r²SCAN predicts that Si incorporated on the Hf sublattice (Si_Hf) in m-HfO2 (in the q = -2 charge state) has a Si displacement from the ideal lattice site of 0.49 angstrom.